First-principles data

crystal; symmetry; system; method; remark; energy of formation [eV per atom]
Sn3Se5Te; No. 146; -; RPA@r2SCAN; -; -0.4
Sc5IrIn4; No. 123; -; DFT (PBEsol); -; -0.6
HfFeZn4; No. 216; -; vdW-DF2; doubtful: it includes the strain energy of another functional's geometry; 0.0
Pb2Sn4ZnCdTe8; No. 69; -; DFT (PBEsol); -; -0.3
PbZn2Se2Te; No. 156; -; SCAN; doubtful: it includes the strain energy of another functional's geometry; -0.5
Ag7Au2; No. 139; -; BEEF-vdW; doubtful: it includes the strain energy of another functional's geometry; 0.0
KAsSe3; Immm; -; DFT (PBEsol); -; -0.4
Li5Co2S4Br; No. 44; -; PET-OMat-S (machine-learned potential); -; -0.9
Ca4S3; No. 166; -; r2SCAN+SOC; doubtful: it includes the strain energy of another functional's geometry; -2.1
CoPTe; No. 198; -; DFT (r2SCAN); -; -0.3
PuPd; No. 62; -; rVV10; -; -0.6
TaRhNi2; P4/mmm; -; DFT (LDA); doubtful: it includes the strain energy of another functional's geometry; -0.5
Mn2N; No. 194; -; DFT (PBEsol); -; -0.5
Ca2Ni4AgSb3; No. 115; -; r2SCAN+rVV10; -; -0.5
Co3Pd2Ge3; No. 156; -; hybrid DFT (HSE06); doubtful: it includes the strain energy of another functional's geometry; 0.0
Ni2AuAgIn2; No. 38; -; DFT (PBEsol); -; -0.1
CaIn2CdCl6; No. 146; -; DFT (PBEsol); -; -1.4
C2H6ISb; No. 61; -; r2SCAN+D3(BJ); -; -0.2
Hg2Zn3SSe4; No. 160; -; hybrid DFT (HSE06); -; -0.6
Ge5SiC4; No. 44; -; DFT (PBEsol); -; 0.9
C8O4Se2; Pca21; -; r2SCAN+D3(BJ); -; 0.0
Sn2BiSbTe5; P1; P1 order with 67% unlike pairs; LAK; doubtful: it includes the strain energy of another functional's geometry; -0.1
Zn4SSe3; Pmc21; -; DFT (PBEsol); -; -0.7
HfZr2VTe8; No. 10; -; rVV10; -; -0.7